Compound, Symmetry, System, Method, Remark, Log10 of the solubility in Cl atoms per host atom (100 °C), Log10 of the solubility in Cl atoms per host atom (400 °C), Log10 of the solubility in Cl atoms per host atom (800 °C)
TaC, #225, "chlorine in an interstitial position (Cl(i)), Cl kicks out one C and occupies its site, Cl2 partial pressure of 1 bar, neglecting compound formation", r2SCAN, "not checked against measurements; the small cell strains the interstitial, raising its energy", -114.0, -65.0, -42.2
Ru, #194, "chlorine in an interstitial position (Cl(i)), P_HCl = P_H2 = 1 bar, solid solution only, compounds not considered", r²SCAN+rVV10 on rescaled r²SCAN geometries, "not checked against measurements; the small cell strains the interstitial, raising its energy", -109.9, -63.3, -41.6